First-principles data

PET-MAD-S 1.6 (machine-learned potential) gives Ta8Cd2C4AsP [Imm2] an E_f of -0.57 eV/atom.

DFT (PBEsol) gives YHfP2 [R-3m] an E_f of -1.52 eV/atom.